Simulation summary

RuSb2Te (P-1), (-111) surface
functional: r2SCAN+rVV10
remark: may be polar
surface energy γ: 1.0 J/m²

rhombohedral SrCeN<sub>2</sub> (R-3m)
functional: HSE06 hybrid DFT
calculated smallest direct gap: 2.05 eV
density ρ: 6.32 g/cm³

AlN with 10^17.6 magnesium dopant atoms per cubic centimetre, synthesized at 1400 °C with the anion share set to 1
functional: our DFT code (r2SCAN)
remark: an upper limit
log10 of the number of compensating elementary charges per cm³: 12

rhombohedral Y<sub>3</sub>Pd<sub>4</sub> (R-3)
functional: r2SCAN meta-GGA
magnetic moment: 0.0 Bohr magnetons per atom

monoclinic CuAl<sub>2</sub>Te<sub>3</sub>I (Cm)
functional: HSE06+D3
formation energy from the elements: -0.5 eV per atom

Tl2MgS2 (P-3m1)
functional: r2SCAN+rVV10
magnetic moment: 0.0 Bohr magnetons per atom

monoclinic Ba<sub>2</sub>Pd<sub>2</sub>Pb (C2/c), (11-1) slab
functional: r2SCAN meta-GGA
surface energy γ: 0.6 J/m²

Ir3Ru/Ru(0001) at −1.2% strain, 85 °C, 10000 Pa
functional: VASP (RPBE)
remark: counted from water less hydrogen
ΔE_O: 0.95 eV

rhombohedral Sc<sub>3</sub>AlO<sub>6</sub> (R-3)
functional: r2SCAN meta-GGA
volume per atom: 11 Å³ per atom

BaY2NiO5 (P4/mbm)
functional: r2SCAN meta-GGA
formation energy from the elements: -3.1 eV per atom

tetragonal LaDy<sub>3</sub>V<sub>4</sub>O<sub>16</sub> (P-4m2)
functional: r2SCAN meta-GGA
volume per atom: 14 Å³ per atom

orthorhombic BaGa<sub>2</sub>SiTe<sub>6</sub> (I222)
functional: HSE06 hybrid DFT
calculated smallest direct gap: 0.97 eV

tetragonal U<sub>2</sub>RhGa<sub>8</sub> (P4/mmm)
functional: r2SCAN meta-GGA
largest atom-resolved magnetic moment: 2.22 μB
μ<sub>0M</sub>: 0.00 T
magnitude of the spin polarisation P at the Fermi energy: 0.0 %
energy by which FM order is favored over the best competing order: -106 meV per magnetic atom

rhombohedral Ti<sub>3</sub>Cd<sub>2</sub>C<sub>2</sub> (R-3m)
functional: r2SCAN meta-GGA
mean specific surface energy of the Wulff polyhedron: 1.38 J/m²
percentage of total facet area from the dominant form in the equilibrium morphology: 37 %
equilibrium crystal shape (ECS) flatness: 1.59
equilibrium crystal shape (ECS) elongation: 1
degree of sphericity of the equilibrium crystal habit: 0.83
energy of formation of a 5 nm nanocrystal: -0.520 eV per atom

hexagonal TiRe<sub>4</sub>OsN<sub>2</sub> (P-6m2)
functional: DFT (PBEsol)
formation energy from the elements: -0.5 eV per atom

SnO with 10^18.75 potassium dopant atoms per cubic centimetre, synthesized at 300 °C with the anion share set to 1
functional: VASP (PBEsol)
decimal logarithm of the hole number density per cubic centimetre: 19.37
supersaturation Δμ: 0.260 eV

aluminum-doped 4H-SiC with a doping concentration of 10^18.3 cm⁻³, annealed at 1200 °C after growth at 1400 °C, an anion share of 0.5 and a hydrogen pressure of 10^−1 bar
functional: VASP (PBEsol with hybrid band edges)
remark: hydrogen from H2 or its compound with the anion, whichever gives it the lower chemical potential; in holes, at the solubility limit
log10 doping limit (cm⁻³): 16.47

Th (Im-3m)
functional: r2SCAN meta-GGA
calculated bandgap energy: 0.0 eV
observed: Th (Fm-3m): band gap 0 eV (a metal, no gap)

TiN on 2.1 nm HfO2 and 0.4 nm SiO2, cap plane with 2 Al and 1 Zr, oxygen plane with 3 vacant, contact plane with 4 vacant
functional: PBEsol interface line-up with HSE06 oxide band edges
effective metal work function: 5.20 eV

tetragonal YSbO<sub>4</sub> (I4<sub>1</sub>/a)
functional: r2SCAN meta-GGA
density ρ: 6.03 g/cm³
energy relative to competing phases: 55 meV per atom
atomisation energy per atom: 5.55 eV per atom

cubic Sc<sub>4</sub>Rh<sub>7</sub>Ge<sub>6</sub> (Im-3m)
functional: r2SCAN meta-GGA
volume per atom: 16 Å³ per atom

LiLa2HO3 (Immm)
functional: r2SCAN meta-GGA
formation energy from the elements: -2.8 eV per atom

orthorhombic K<sub>2</sub>CoO<sub>2</sub> (Ibam)
functional: r2SCAN+U
magnetic moment: 0.0 Bohr magnetons per atom

hexagonal BaPd<sub>5</sub> (P6/mmm), (10-10) slab
functional: DFT (PBE)
surface energy γ: 1.1 J/m²